Calculated properties

At the WC level, a neutral oxygen interstitial defect (Oᵢ) in Ca₂Pt₇GaP₃ in No. 119 (relative to the pure elements, supercell of 26 atoms) (remark: doubtful: it includes the strain energy of another functional's geometry) shows a defect formation enthalpy ΔHf of -2.05 eV.